According to r²SCAN, MgPtZn<sub>4</sub> (P6/mmm, No. 191) has a mean atoms-in-molecules (AIM) charge on Mg of 1.62 e, a mean atoms-in-molecules (AIM) charge on Pt of -1.41 e and a mean atoms-in-molecules (AIM) charge on Zn of -0.05 e. According to r²SCAN, Ca<sub>2</sub>Au<sub>4</sub>InAl<sub>3</sub> (P-4m2, No. 115) has a mean atoms-in-molecules (AIM) charge on Ca of 1.46 e, a mean atoms-in-molecules (AIM) charge on Au of -1.98 e, a mean atoms-in-molecules (AIM) charge on In of 0.32 e and a mean atoms-in-molecules (AIM) charge on Al of 1.56 e. According to r2SCAN+U, BaLaMn<sub>2</sub>O<sub>6</sub> (P4/mmm, No. 123) has a mean atoms-in-molecules (AIM) charge on Ba of 1.57 e, a mean atoms-in-molecules (AIM) charge on La of 2.18 e, a mean atoms-in-molecules (AIM) charge on Mn of 1.89 e and a mean atoms-in-molecules (AIM) charge on O of -1.26 e. At the r²SCAN level, Sc<sub>6</sub>PdIn<sub>2</sub> (P-62m, No. 189) shows a mean atoms-in-molecules (AIM) charge on Sc of 1.29 e, a mean atoms-in-molecules (AIM) charge on Pd of -3.13 e and a mean atoms-in-molecules (AIM) charge on In of -2.30 e. According to r²SCAN, Pd<sub>3</sub>V<sub>2</sub>S<sub>8</sub> (Pbam, No. 55) has a mean atoms-in-molecules (AIM) charge on Pd of 0.35 e, a mean atoms-in-molecules (AIM) charge on V of 1.58 e and a mean atoms-in-molecules (AIM) charge on S of -0.53 e. At the r²SCAN level, MgRh6Ge4 (P-6m2) shows a mean atoms-in-molecules (AIM) charge on Mg of 1.64 e, a mean atoms-in-molecules (AIM) charge on Rh of -0.48 e and a mean atoms-in-molecules (AIM) charge on Ge of 0.32 e. According to r²SCAN, RhPd<sub>2</sub>Cu (P4/mmm, No. 123) has a mean atoms-in-molecules (AIM) charge on Rh of 0.09 e, a mean atoms-in-molecules (AIM) charge on Pd of -0.16 e and a mean atoms-in-molecules (AIM) charge on Cu of 0.23 e. According to r²SCAN, Y<sub>2</sub>Au<sub>3</sub>Ga<sub>4</sub>Al (P-4m2, No. 115) has a mean atoms-in-molecules (AIM) charge on Y of 1.77 e, a mean atoms-in-molecules (AIM) charge on Au of -1.47 e, a mean atoms-in-molecules (AIM) charge on Ga of -0.11 e and a mean atoms-in-molecules (AIM) charge on Al of 1.32 e. At the r2SCAN+U level, SrCo<sub>2</sub>O<sub>4</sub> (Pmmn, No. 59) shows a mean atoms-in-molecules (AIM) charge on Sr of 1.62 e, a mean atoms-in-molecules (AIM) charge on Co of 1.48 e and a mean atoms-in-molecules (AIM) charge on O of -1.14 e. At the r²SCAN level, MgNb<sub>2</sub>Ir<sub>2</sub> (P4/mbm, No. 127) shows a mean atoms-in-molecules (AIM) charge on Nb of 1.19 e and a mean atoms-in-molecules (AIM) charge on Ir of -1.87 e. At the r²SCAN level, Zn2GeAs4 (Pnma) shows a mean atoms-in-molecules (AIM) charge on Zn of 0.61 e, a mean atoms-in-molecules (AIM) charge on Ge of 0.45 e and a mean atoms-in-molecules (AIM) charge on As of -0.42 e. At the r2SCAN+U+rVV10 level, CuPt2F12 (P-1) shows a mean atoms-in-molecules (AIM) charge on Cu of 1.53 e, a mean atoms-in-molecules (AIM) charge on Pt of 2.28 e and a mean atoms-in-molecules (AIM) charge on F of -0.51 e.